DFT results

[DFT (r2SCAN)] AlB2 (aluminum diboride) [#191]: mean linear thermal expansion at 300 K in the full quasi-harmonic approximation by r2SCAN = 10.8 10⁻⁶/K, share of the positive part of the expansion at 300 K that modes with a negative Grüneisen parameter cancel, by r2SCAN = 0.00 %
[a learned potential, on a structure that the potential relaxed and DFT didn't] YGeTe3 [Cmc21]: volume by a learned potential, on a structure that it relaxed and DFT didn't = 32.98 Å³ per atom, formation energy by a learned potential, on a structure that it relaxed and DFT didn't = -0.873 eV per atom, energy above rivals by a learned potential, on a structure that it relaxed and DFT didn't = 6 meV per atom
[DFT (r2SCAN)] CaAg2Si2 (110) [#129]: surface energy = 0.84 J/m2
[isotropic Eliashberg theory in r²SCAN] Mo5C2 [#15]: superconducting temperature by isotropic Eliashberg theory in r2SCAN = 9.9 K
[DFT (r2SCAN)] Li2BaW2O8 (102) [#14]: ionization potential = 6.95 eV
[TASK] Sr3AgHBrF3 [Pmmn]: computed excess of the least direct gap over the band gap in TASK = 0.00 eV
[DFT (r2SCAN)] DyThNi3P3O [P4/nmm]: density = 8.68 g/cm³, energy above competing phases = -4 meV/atom, states at Fermi level = 0.33 per eV per atom
[DFT (r2SCAN)] Sr4NiIn [#2]: density = 4.00 g/cm³, energy above competing phases = 83 meV/atom, cohesive energy = 2.53 eV/atom, states at Fermi level = 0.54 per eV per atom
[hybrid DFT (HSE06)] HgZn2Te3 [#9]: computed band gap = 1.33 eV
[HSE06 with spin-orbit coupling where it matters, at 300 K] PaNb3O10 [#183]: density-of-states mass of the holes in HSE06 = 3.97 mₑ
[DFT (r2SCAN)] CrWO4 [#12]: density = 7.95 g/cm³, cohesive energy = 6.15 eV/atom
[hybrid DFT (HSE06)] ordered Cd0.75Zn0.25Se [#215]: computed least direct gap = 1.65 eV